Crystal & Case & Method & Site spin magnetisation (Voronoi-cell integration) [electrons] \\
\hline
diamond cubic silicon & Al(Si)–Au(Si), charge +1, spin 1/2, about Cs symmetry, nucleus: Si with 4 Si at 2.35 to 2.36 Å, 3.77 Å from the atom with the most spin & PBEsol on HSE06 geometries & 0.019 \\